formula & system & method & remark & result \\
\hline
amorphous HfO$_{2}$ surface with 6.7 nm⁻² OH, modified by OH→F replacement at 5.0 nm⁻² & recoil ejection of HfF from the surface, outward-normal kick to the whole HfF group incl. shared ligands, 5 Hf-O and 1 F-Hf bonds to the surface, Hf 4.36 Å below the highest atom, 1.19 nm² cell, 0 K, one trajectory, 26.71 eV recoil, departing fragment = kicked atoms plus ligands that stayed on them, minus any that broke away & r2SCAN molecular dynamics & may be off, as the trajectory didn't conserve energy well; a learned potential made the glass & elevation gain of the departing fragment at 10.3 fs 0.52 Å; elevation gain of the departing fragment at 20.8 fs 1.02 Å; elevation gain of the departing fragment at 32.8 fs 1.56 Å; elevation gain of the departing fragment at 44.8 fs 2.04 Å; elevation gain of the departing fragment at 58.3 fs 2.51 Å; elevation gain of the departing fragment at 76.3 fs 3.04 Å \\
α-quartz SiO$_{2}$(0001) with a geminal silanol density of 9.7 nm⁻² & recoil ejection of Si(OH)2 from the surface, single trajectory, 17.04 eV kick to the whole Si(OH)$_{2}$ group along the outward normal (2 Si-O surface bonds, Si 1.00 Å below the topmost atom), 1.44 nm² cell at 0 K, fragment taken as the kicked atoms with the ligands they carried, less any lost on the way & r2SCAN molecular dynamics & may be off, as the trajectory didn't conserve energy well & elevation gain of the departing fragment at 183.05 fs 3.51 Å; elevation gain of the departing fragment at 254.7 fs 4.00 Å; elevation gain of the departing fragment at 310.47 fs 4.51 Å \\
initially bare amorphous InGaZnO$_{4}$, then with 7.7 HF per nm² added & recoil ejection of InF from the surface, outward-normal kick to InF (3× In-O, 2× In-F surface bonds, In at −1.80 Å relative to the highest atom), 1.16 nm² cell area, 0 K, one trajectory, 8.361 eV recoil, fragment comprising the kicked atoms and ligands that remained bound to them, less any that dissociated & r2SCAN molecular dynamics & may be off, as the trajectory didn't conserve energy well; a learned potential made the glass & elevation gain of the departing fragment at 14.8 fs 0.50 Å; elevation gain of the departing fragment at 32.8 fs 1.04 Å; elevation gain of the departing fragment at 53.8 fs 1.52 Å; elevation gain of the departing fragment at 83.8 fs 2.02 Å; elevation gain of the departing fragment at 122.8 fs 2.51 Å; elevation gain of the departing fragment at 181.3 fs 3.00 Å \\
β-phase Si$_{3}$N$_{4}$(0001) carrying 6.0 NH$_{2}$ and 6.0 NH per nm², subsequently modified by 0.7 added HF per nm² & recoil ejection of SiF(NH2) from the surface, single trajectory, 13.35 eV kick to the whole SiF(NH$_{2}$) group along the outward normal (2 Si-N surface bonds, Si 1.57 Å below the topmost atom), 1.50 nm² cell at 0 K, fragment taken as the kicked atoms with the ligands they carried, less any lost on the way & r2SCAN molecular dynamics & may be off, as the trajectory didn't conserve energy well & elevation gain of the departing fragment at 184.28 fs 3.51 Å; elevation gain of the departing fragment at 237.38 fs 4.01 Å \\
clean Al(110) surface after addition of 13.3 Cl/nm² & recoil ejection of AlCl from the surface, kick along the outward normal to the group fragment of 1 Al and 1 Cl as a whole with ligands that it shared with its neighbours, which has 6 Al-Al and 1 Cl-Al bonds to the surface and whose Al lies 5.69 Å below the highest atom, 0.90 nm² cell at 0 K, one trajectory after a recoil of 6.039 eV, the departing fragment being the kicked atoms with any ligands that hung on them, less any that have broken away & r2SCAN molecular dynamics & may be off, as the trajectory didn't conserve energy well & elevation gain of the departing fragment at 1067.74 fs 9.54 Å; elevation gain of the departing fragment at 1098.91 fs 10.01 Å; elevation gain of the departing fragment at 1145.66 fs 10.50 Å \\
rearranged form of amorphous Al2O3 with OH, then modified (added HF: 5.4 per nm²) & recoil ejection of AlF2 from the surface, kick along the outward normal to the group AlF2 as a whole, which has 2 Al-O and 1 Al-F bonds to the surface and whose Al lies 1.29 Å below the highest atom, 1.11 nm² cell at 0 K, one trajectory after a recoil of 10.2 eV, the departing fragment being the kicked atoms with any ligands that hung on them, less any that have broken away & r2SCAN molecular dynamics & may be off, as the trajectory didn't conserve energy well; a learned potential made the glass & elevation gain of the departing fragment at 135.04 fs 3.51 Å; elevation gain of the departing fragment at 165.04 fs 4.02 Å; elevation gain of the departing fragment at 189.19 fs 4.50 Å; elevation gain of the departing fragment at 221.09 fs 5.01 Å; elevation gain of the departing fragment at 269.17 fs 5.51 Å \\
clean Mo(110) surface after addition of 3.6 H/nm² & recoil ejection of MoH from the surface, 8.011 eV outward recoil normal to the surface applied to all of MoH including shared ligands, one trajectory, 10 Mo-Mo and 2 H-Mo bonds to the surface, Mo 1.07 Å below the highest atom, A = 0.84 nm², T = 0 K, fragment tracked as kicked atoms plus retained ligands, lost pieces excluded & r2SCAN molecular dynamics & - & elevation gain of the departing fragment at 143.49 fs 3.51 Å; elevation gain of the departing fragment at 189.5 fs 4.01 Å; elevation gain of the departing fragment at 242.23 fs 4.50 Å \\
single layer of MoS$_{2}$, modified by S→O substitution at 2.9 per nm² & recoil ejection of MoO from the surface, one trajectory at a recoil energy of 19.29 eV, collective outward-normal kick to MoO including bridging ligands, 4 Mo-S, 1 Mo-O and 2 O-Mo surface bonds, Mo 1.66 Å below the highest atom, 1.40 nm² cell, 0 K, departing species defined as the kicked atoms and any ligands hanging on them, excluding any that split off & r2SCAN molecular dynamics & - & elevation gain of the departing fragment at 95.3 fs 3.54 Å; elevation gain of the departing fragment at 118.99 fs 4.03 Å; elevation gain of the departing fragment at 144.76 fs 4.50 Å; elevation gain of the departing fragment at 183.36 fs 5.00 Å; elevation gain of the departing fragment at 220.67 fs 5.51 Å \\